Task: estimate the DFT (r2SCAN) result for Cl substituting for As in MgGeAs2 in I-42d (1 in 16).
Answer: length of lattice vector a 5.960 Å, cell parameter along the c axis 11.29 Å, mean dopant–neighbour distance over the 4 closest atoms 2.725 Å and change in cell volume per atom 1.767 %